Simulation summary

HfAl$_{2}$O$_{5}$ with an amorphous structure, reaction Hf-O + H2 → Hf-H + H-O of one molecule with one Hf-O bond, at one 2 Å bond picked as typical, with the attacked Hf bonded to 7 O, and the leaving O to 1 Al and 2 Hf at angles of 103° and 121° to the bond; rev-vdW-DF2 on r²SCAN+rVV10 geometries (remark: the same calculation in r2SCAN+rVV10 missed its lab check on reaction energies; a learned potential made the glass; the search is unsure in glasses with a metal; the attacked bond doesn't fully break); product-state energy with the free molecule plus empty glass as the zero of energy (negative = more stable) 1.76 eV
reaction Zr(CH3C(CH2)CH3)CpCl2* → ZrCpCl2* + CH3C(CH2)CH3* on Al-terminated D023-ZrAl3(110); rev-vdW-DF2 (remark: this method puts whole depositions too far uphill; a bond is so stretched that an adsorbate may be little more than its pieces); ΔE$_{r}$ (each adsorbed species calculated separately) -0.88 eV
the reaction NiCl2* + H* → NiCl* + HCl* on Al-terminated Ni2Al3(10-11); rev-vdW-DF2 (remark: this method puts whole depositions too far uphill); ΔE$_{r}$ (each adsorbed species calculated separately) 1.97 eV
Hf(NH$_{2}$)Br$_{4}$* dissociation to Hf(NH)Br$_{4}$* + H* on the HfN(100) surface exposing both Hf and N; rev-vdW-DF2 (remark: this method puts whole depositions too far uphill); ΔE$_{r}$ (each adsorbed species calculated separately) -0.20 eV
elementary step *N$_{2}$H$_{4}$ → 2 *NH$_{2}$ on Ir(111) in the presence of 2.9 preadsorbed CH$_{2}$CHCH$_{2}$ species per nm², 1.03 nm² cell; rev-vdW-DF2 (remark: not checked against measurements); ΔE$_{r}$ (each adsorbed species calculated separately) -1.22 eV
the reaction Al(CH3CH(CH2)CH3)2* + Ti(CH3)Cl3* → Al(CH3CH(CH2)CH3)2Cl* + Ti(CH3)Cl2* on Al-terminated Al3Ti(110); rev-vdW-DF2 (remark: this method puts whole depositions too far uphill); ΔE$_{r}$ (each adsorbed species calculated separately) 0.30 eV
otherwise H-terminated 4H-SiC(11$\bar{2}$0), reaction CH3* + H* → CH2* + H2(g) (elimination from an adsorbed fragment; the group's H leaves with the other site's H) at two bonded surface atoms (Si-CH3 and C-H), 1.07 nm² cell; HSE06-D3(BJ)//r²SCAN+rVV10 (remark: not checked against measurements); energy of reaction to the separated products at the best site found 3.40 eV
β-Si$_{3}$N$_{4}$(0001) terminated with 6.0 NH$_{2}$ and 6.0 NH groups per nm², reaction N-H* + N-Ti(OiPr)3* → (N)2Ti(OiPr)2* + iPrOH (later ligand exchange; following N-H* + Ti(OiPr)4 → N-Ti(OiPr)3* + iPrOH; the grafted Ti is bonded to one NH of the surface), 1.50 nm² cell; HSE06-D3(BJ)//r²SCAN+rVV10 (remark: not checked against measurements); energy of reaction to the separated products at the best site found 1.19 eV
otherwise clean pseudomorphic Si$_{0.5}$Ge$_{0.5}$(001)-2×1 on Si (−2.0% in-plane strain), reaction OH* → O* + H* (decomposition of an adsorbed fragment; the group's H moves to a surface Si atom that is two bonds from its site, and its O atom bonds to a surface Ge atom that is bonded to its site) at the two atoms of one dimer (Si-OH and Si-H), 2.36 nm² cell; r²SCAN+rVV10 (remark: not checked against measurements; one random arrangement of the alloy); reaction energy, E(products) − E(reactants) 0.36 eV; ΔE$_{rxn}$, product at the best site found -0.73 eV
CH$_{3}$N* dissociation to CH$_{2}$N* + H* on the CoSi$_{2}$(110) surface exposing both Co and Si; r²SCAN+rVV10//rev-vdW-DF2 (remark: not checked against measurements); ΔE$_{r}$ (each adsorbed species calculated separately) 0.70 eV
CH$_{3}$N(CH)CHC(CH$_{2}$)O(ads) → CH$_{3}$NCHC(CH$_{2}$)O(ads) + CH(ads) on NiSi(010) (Ni–Si termination, axis order b < a < c); r²SCAN+rVV10//rev-vdW-DF2 (remark: not checked against measurements); ΔE$_{r}$ (each adsorbed species calculated separately) -0.87 eV
reaction Rh(EtCp)* → Rh(cyclo[C(CHCH3)CHCHCHCH])* + H* on Rh(100); RPBE//rev-vdW-DF2 (remark: this method puts whole depositions too far uphill; an adsorbate's ring lies on the surface, and has nearly left its metal); ΔE$_{r}$ (each adsorbed species calculated separately) 0.17 eV
the reaction Co(tmeda)* + O* → Co(CH3N(CH3)CH2CHN(CH3)CH3)* + OH* on Co(0001), tmeda: tetramethylethylenediamine; rev-vdW-DF2 (remark: this method puts whole depositions too far uphill); ΔE$_{r}$ (each adsorbed species calculated separately) 0.69 eV
F-terminated Ge(110) with one F per top-layer Ge atom, etch step (*Ge)(*GeF)GeF2 + Cl(g) → (*Ge)GeClF2 + *GeF• (Cl• breaking the Ge-Ge chain bond; once the site has reacted with 1 F2), 1.36 nm² cell; r²SCAN+rVV10 (remark: not checked against measurements; without the halogen atom's spin-orbit coupling); ΔE from the separated reactants to the product -1.96 eV
Ta$_{3}$N$_{5}$ with an amorphous structure, reaction Ta-N + H2 → Ta-H + H-N of one molecule with one Ta-N bond, at one 2.2 Å bond picked for a low transition state and for a low product, with the attacked Ta bonded to 6 N, and the leaving N to 3 Ta at angles of 94° and 172° to the bond; r²SCAN+rVV10 (remark: this method missed its lab check on reaction energies; a learned potential made the glass; other bonds change too; the search is unsure in glasses with a metal; the attacked bond doesn't fully break); product-state energy with the free molecule plus empty glass as the zero of energy (negative = more stable) -0.37 eV
GaAs(110) whose top Ga and As atoms carry one OH and one H respectively, etch step *Ga + *AsH + HCl(g) + H2O(g) → *Ga-Cl + *AsH-H + H2O(g) (HCl splitting its H-Cl bond over Ga and AsH, with H2O as the proton's relay), 1.35 nm² cell; RPBE//r²SCAN+rVV10 (remark: not checked against measurements; other bonds change too; the surface is metastable, as it has a lower form); energy of the separated products relative to the separated reactants, at the most favourable site found 0.67 eV
hydroxylated wurtzite ZnO(0001) surface with a bridging OH density of 5.6 nm⁻², reaction O-ZnEt* + O → O-ZnO* + Et (ligand's substitution by a radical; following O-H* + ZnEt2 → O-ZnEt* + C2H6; the grafted Zn is bonded to one O and one OH of the surface), 1.08 nm² cell; r²SCAN+rVV10 (remark: not checked against measurements; other bonds change too; the polar slab has an unscreened field); reaction energy ΔE, separated reactants → separated products -1.46 eV
amorphous GeSe2, reaction Se-Se + H2 → Se-H + H-Se of one molecule with one Se-Se bond, at one 2.31 Å bond picked for a low transition state and for a low product, with the attacked Se bonded to 1 Se and 1 Ge, and the leaving Se to 1 Se and 1 Ge at an angle of 100° to the bond; r²SCAN on r²SCAN+rVV10 geometries (remark: the same calculation in r2SCAN+rVV10 missed its lab check on reaction energies; a learned potential made the glass); product-state energy with the free molecule plus empty glass as the zero of energy (negative = more stable) -0.23 eV
Al$_{2}$SiO$_{5}$ with an amorphous structure, reaction Al-O + H2 → Al-H + H-O of one molecule with one Al-O bond, at one 1.87 Å bond picked as typical, with the attacked Al bonded to 5 O, and the leaving O to 4 Al at angles of 84°, 123° and 138° to the bond; r²SCAN on r²SCAN+rVV10 geometries (remark: the same calculation in r2SCAN+rVV10 missed its lab check on reaction energies; a learned potential made the glass; other bonds change too; the search is unsure in glasses with a metal); product-state energy with the free molecule plus empty glass as the zero of energy (negative = more stable) 2.34 eV
reaction Ru(chd)* → Ru(cyclo[CH2CHCHCHCHCH])* + H* on Ru(10-15) precovered with 13.3 O per nm², 1.35 nm² cell, chd: 1,3-cyclohexadiene; optB88-vdW//rev-vdW-DF2 (remark: this method puts whole depositions too far uphill; the layer rearranges into a higher form than its reference, and a lower one may exist; the search may have missed a lower arrangement of the layer); ΔE$_{r}$ (each adsorbed species calculated separately) 0.77 eV
TaF$_{5}$(ads) → TaF$_{4}$(ads) + F(ads) on TaSi$_{2}$(10$\bar{1}$2) (Si termination, Si precoverage 15.7 nm⁻²), 1.53 nm² cell; r²SCAN+rVV10//rev-vdW-DF2 (remark: this method puts whole depositions too far uphill; the surface itself rearranges; the layer rearranges into a lower form than its reference; an adsorbed state may be short-lived; the layer has a lower arrangement that the search missed; the layer is metastable); ΔE$_{r}$ (each adsorbed species calculated separately) 0.04 eV
Si-rich a-SiN:H with 13 at.% H (Si$_{52}$N$_{56}$H$_{16}$ model), reaction Si-H + HCl → Si-Cl + H2 of one molecule with one Si-H bond, at one 1.5 Å bond picked for a low transition state and for a low product, with the attacked Si bonded to 1 H, 2 N and 1 Si, and the leaving H to 1 Si; PBE0-D3(BJ) on r²SCAN+rVV10 geometries (remark: the same calculation in r2SCAN+rVV10 missed its lab check on reaction energies; the glass is a bond-switching model); reaction energy E$_{rxn}$ (w.r.t. the isolated molecule and bare glass, by-product outgassed, negative if downhill) -1.24 eV
α-cristobalite SiO2(101) with 4.9 single silanols per nm², reaction O-InMe2* + MeNH2 → O-InMe(NHMe)* + CH4 (co-reactant's ligand exchange; following O-H* + InMe3 → O-InMe2* + CH4; the grafted In is bonded to one O and one OH of the surface), 1.63 nm² cell; HSE06-D3(BJ)//r²SCAN+rVV10 (remark: not checked against measurements); final-state energy with the by-product desorbed, referenced to the isolated reactants (best site found) -0.59 eV
reaction Al(C2H5)(acac)* → Al(acac)* + C2H5* on Al/Cu-terminated θ-CuAl2(101), acac: acetylacetonate; r²SCAN+rVV10//rev-vdW-DF2 (remark: this method puts whole depositions too far uphill); ΔE$_{r}$ (each adsorbed species calculated separately) 0.52 eV
reaction Ru(acac)2(CO)2* → Ru(acac)2(CO)* + CO* on Al/Ru-terminated RuAl(110), acac: acetylacetonate; RPBE//rev-vdW-DF2 (remark: this method puts whole depositions too far uphill); ΔE$_{r}$ (each adsorbed species calculated separately) -1.05 eV
the reaction Ni(CH3)Cl* → NiCl* + CH3* on Ni(111); RPBE//rev-vdW-DF2 (remark: this method puts whole depositions too far uphill); ΔE$_{r}$ (each adsorbed species calculated separately) 0.24 eV
the reaction cyclo[CH2CH2CHCHCH]* → CpH* + H* on Al/Cu-terminated η2-CuAl(001) (axes b < c < a); rev-vdW-DF2 (remark: not checked against measurements); ΔE$_{r}$ (each adsorbed species calculated separately) 0.17 eV
elementary step COH* + * → CO* + H* on NiAl(100) with Al termination; r²SCAN+rVV10//rev-vdW-DF2 (remark: not checked against measurements); ΔE$_{r}$ (each adsorbed species calculated separately) -1.49 eV
the reaction TiCp2* → Ti(cyclo[CCHCHCHCH])(Cp)* + H* on Si/Ti-terminated C54-TiSi2(131) (axes a < b < c); r²SCAN+rVV10//rev-vdW-DF2 (remark: this method puts whole depositions too far uphill; an adsorbate's ring lies on the surface, and has nearly left its metal); ΔE$_{r}$ (each adsorbed species calculated separately) 0.04 eV
clean (2×2)-reconstructed InAs(111)B surface, reaction Al(CH3)3(g) → Al(CH3)2* + CH3* (dissociative adsorption) at two atoms of one trimer (bare As and bare As), 1.92 nm² cell; r²SCAN+rVV10 (remark: not checked against measurements; other bonds change too); ΔE$_{rxn}$ from the separated reactants to the product 0.55 eV
otherwise bare AlSb(110), reaction H* + H* → H2(g) (recombinative desorption) at two bonded surface atoms (Al-H and Sb-H), 1.61 nm² cell; rev-vdW-DF2//r²SCAN+rVV10 (remark: not checked against measurements); overall reaction energy, products separated -0.01 eV; reaction energy ΔE before by-product desorption, products adsorbed -0.06 eV; energy needed to release the adsorbed product into the gas phase 0.05 eV
breakdown of surface-bound SiH$_{3}$SiH$_{2}$SiH$_{2}$ to adsorbed SiH$_{2}$SiH$_{2}$ and SiH$_{3}$ fragments on (010)-oriented ScSi (Sc/Si surface termination, unit cell edges c < a < b); optB88-vdW//rev-vdW-DF2 (remark: not checked against measurements; an adsorbate has partly split); ΔE$_{r}$ (each adsorbed species calculated separately) -0.62 eV